| crystal | symmetry | theory | ρλ figure of merit along the worst transport axis [×10⁻¹⁶ Ω m²] |
|---|---|---|---|
| CaCu4As3 | P4/mmm | DFT-r2SCAN | 21.8 |